{"compound": "orthorhombic AgCr2Se3Cl", "space_group": "Ima2, #46", "method": "r2SCAN", "theoretical density [g/cm^3]": 5.24, "formation energy with respect to competing phases [meV/atom]": 25, "cohesion energy [eV/atom]": 3.48}